Calculated properties

At the LDA (VWN) level, PtNi₃Al₄ (space group P4/mmm) shows a density of states within about 0.2 eV of the Fermi level of 0.406 states/eV per atom.
According to r2SCAN, FeCo (space group P-6m2) (on the lattice of TiCo) has a density of states within about 0.2 eV of the Fermi level of 0.785 states/eV per atom, a mean Fermi velocity of 3.443 10⁵ m/s, a spin polarisation near the Fermi level of -66.37 % and a largest spin moment on one atom of 3.028 μB. Experimentally, unstrained FeCo (Pm-3m) has an ordered moment of 2.9 μB (for Fe, ordered alloy, neutron diffraction and magnetometer).
According to PBE, VNi₂Pb (space group Fm-3m) has a density of states within about 0.2 eV of the Fermi level of 1.453 states/eV per atom, a mean Fermi velocity of 1.718 10⁵ m/s, a spin polarisation near the Fermi level of 44.66 % and a largest spin moment on one atom of 1.349 μB.
At the rSCAN level, HfNbTa₂Mo₄ (space group P4/mmm) shows a density of states within about 0.2 eV of the Fermi level of 0.944 states/eV per atom.
According to r2SCAN, Si2CGe (space group P3m1) (-3.6% uniaxial strain along [0001]) has a density of states within about 0.2 eV of the Fermi level of 0.157 states/eV per atom, a mean Fermi velocity of 4.151 10⁵ m/s, an energy relative to the unstrained cell of 20.05 meV/atom and a uniaxial stress, positive in tension of -12.00 GPa.
According to LDA, MoTiB₂ (space group I4₁md) has a density of states within about 0.2 eV of the Fermi level of 0.245 states/eV per atom.
According to LDA+SOC, WC-type NbN (space group P-6m2) (-0.5% biaxial strain in the (0001) plane) has a density of states within about 0.2 eV of the Fermi level of 0.117 states/eV per atom.
According to PBEsol+SOC, AuAg2Sb2 (space group Aea2) has a density of states within about 0.2 eV of the Fermi level of 0.318 states/eV per atom.
According to r2SCAN, Ti₂MoIrSi₄ (space group Pm) ((001) plane strained biaxially by -4.5%, remaining dimensions unchanged) (remark: doubtful: the average over energy may be far from the value at the Fermi level itself, and can even change the other way) has a density of states within about 0.2 eV of the Fermi level of 0.389 states/eV per atom.
At the WC level, MgAg3 (space group Pm-3m) (on the lattice of MgPd3) shows a density of states within about 0.2 eV of the Fermi level of 0.263 states/eV per atom and a mean Fermi velocity of 12.05 10⁵ m/s.
At the PBEsol level, MoGe (space group P2₁3) (in the RuGe lattice) shows a density of states within about 0.2 eV of the Fermi level of 0.674 states/eV per atom.
According to PBE, niobium phosphide (space group P-6m2) (remark: doubtful) has a density of states within about 0.2 eV of the Fermi level of 0.263 states/eV per atom.